DFT results

crystal; space group; case; functional; result; experiment
Fe₅Pt₃Ni₂; P4/mmm; +1.5% strain applied along the [100] axis; PBEsol; magnetic moment 1.62 μ_B/atom; -
hexagonal diamond elemental silicon; -; ε_biax = +1% in the (101̄0) plane, all other strains zero; LDA; calculated minimum vertical band gap 1.028 eV; unstrained Si (phase not stated): smallest direct gap 3.4 eV (4.2 K, at the Γ point)
ordered Si₀.₂₅Ge₀.₇₅O₂; C2; +2% strain applied along the [010] axis; r2SCAN; "longest O–neighbour distance in the first coordination sphere 1.750 Å; average transverse strain -0.353 %"; -
ordered Sn₀.₁₂₅Si₀.₈₇₅; Pm; -; PBEsol; mean atomic volume 21.6 A^3/atom; -